r2SCAN gives SrCa(O2)2 (space group C2) (gap: HSE06, wavelength: 589, thickness: 500) a calculated Kane energy of the transition across the least direct gap of 0.15 eV. r2SCAN predicts that YScO2(O2) (space group Cm) has a calculated Kane energy of the transition across the least direct gap of 0.13 eV. r2SCAN predicts that ZrVO4 (space group P2/c) (gap: HSE06, wavelength: 193, thickness: 500) has a calculated Kane energy of the transition across the least direct gap of 0.02 eV. r2SCAN predicts that GdAgTe2 (space group P-421m) (gap: HSE06, wavelength: 589, thickness: 500) has a calculated Kane energy of the transition across the least direct gap of 0.00 eV. r2SCAN gives Sr2Ca2Bi2O (space group I4/mmm) (gap: HSE06, wavelength: 248, thickness: 500) a calculated Kane energy of the transition across the least direct gap of 4.70 eV. r2SCAN gives Ba2Mg(BO3)2 (space group R-3m) (gap: HSE06, wavelength: 420, thickness: 500) a calculated Kane energy of the transition across the least direct gap of 0.00 eV. r2SCAN predicts that CuPt-ordered GaAlAs2 (gap: HSE06, wavelength: 193, thickness: 500) has a calculated Kane energy of the transition across the least direct gap of 12.07 eV. r2SCAN gives NdS2 (space group P21/c) (remark: 4f levels left out) a calculated Kane energy of the transition across the least direct gap of 0.00 eV. r2SCAN+rVV10 predicts that Mg4Te3S (space group Pmm2) has a calculated Kane energy of the transition across the least direct gap of 0.91 eV. r2SCAN predicts that stannite CuZn2GaSe4 has a calculated Kane energy of the transition across the least direct gap of 2.46 eV. r2SCAN+rVV10 gives Cu2SiTe3 (space group Cc) a calculated Kane energy of the transition across the least direct gap of 2.57 eV. r2SCAN gives rock-salt MgS (space group Fm-3m) (gap: G0W0, wavelength: 589, thickness: 500) a calculated Kane energy of the transition across the least direct gap of 15.59 eV. r2SCAN+U predicts that inverse spinel NiFe2O4 (space group Imma) has a calculated Kane energy of the transition across the least direct gap of 0.54 eV, a calculated height of the onset of absorption above the band gap of 0.71 eV, a birefringence at 589 nm of 0.149 and a refractive index at 589 nm of 2.62. When NiFe2O4 (trevorite, Fd-3m) is measured, the refractive index is 2.3 (at 589 nm). r2SCAN predicts that Gd2Zr2O7 (space group Fd-3m) (gap: HSE06, wavelength: 589, thickness: 500) has a calculated Kane energy of the transition across the least direct gap of 0.05 eV. r2SCAN gives Si2BP (space group P2221) a calculated Kane energy of the transition across the least direct gap of 0.02 eV. r2SCAN predicts that BaAu2GeSe4 (space group I222) has a calculated Kane energy of the transition across the least direct gap of 0.07 eV. r2SCAN+rVV10 predicts that Mg3SeS2 (space group Cc) has a calculated Kane energy of the transition across the least direct gap of 3.52 eV. r2SCAN gives RbInTe2 (space group I4/mcm) a calculated Kane energy of the transition across the least direct gap of 0.00 eV. r2SCAN gives Ta3O7F (space group Cmm2) (gap: HSE06, wavelength: 450, thickness: 500) a calculated Kane energy of the transition across the least direct gap of 0.01 eV. r2SCAN gives chalcopyrite CuGaS2 (space group I-42d) a calculated Kane energy of the transition across the least direct gap of 1.57 eV. r2SCAN predicts that brookite TiO2 (gap: G0W0, wavelength: 589, thickness: 500) has a calculated Kane energy of the transition across the least direct gap of 0.00 eV. r2SCAN gives Mg2ZnS3 (space group Cc) a calculated Kane energy of the transition across the least direct gap of 10.94 eV. r2SCAN predicts that SrGe(BO3)2 (space group R-3) has a calculated Kane energy of the transition across the least direct gap of 2.74 eV. r2SCAN gives Sr2AlSbO6 (space group Fm-3m) a calculated Kane energy of the transition across the least direct gap of 0.00 eV. r2SCAN+rVV10 predicts that zincblende MgTe has a calculated Kane energy of the transition across the least direct gap of 13.40 eV and a calculated height of the onset of absorption above the band gap of 0.03 eV. r2SCAN+rVV10 predicts that Cu2ZnGeTe2S2 (space group P21212) has a calculated Kane energy of the transition across the least direct gap of 0.96 eV. r2SCAN predicts that Ba2CuScO4 (space group P4/mmm) (gap: HSE06, wavelength: 589, thickness: 500) has a calculated Kane energy of the transition across the least direct gap of 0.11 eV. r2SCAN predicts that InGa2AlO6 (space group C2/c) has a calculated Kane energy of the transition across the least direct gap of 1.53 eV. r2SCAN predicts that NaInW2O8 (space group P2/c) (gap: HSE06, wavelength: 589, thickness: 500) has a calculated Kane energy of the transition across the least direct gap of 0.13 eV. r2SCAN+U predicts that YMoO3 (space group Pnma) has a calculated Kane energy of the transition across the least direct gap of 0.16 eV, a calculated height of the onset of absorption above the band gap of 0.29 eV, a birefringence at 589 nm of 0.096 and a refractive index at 589 nm of 2.31. r2SCAN+rVV10 predicts that KTeF5 (space group Pbcm) has a calculated Kane energy of the transition across the least direct gap of 0.07 eV and a calculated height of the onset of absorption above the band gap of 0.36 eV. r2SCAN predicts that Ga2SbAs (space group I-42d) (gap: HSE06, wavelength: 589, thickness: 500) has a calculated Kane energy of the transition across the least direct gap of 6.09 eV.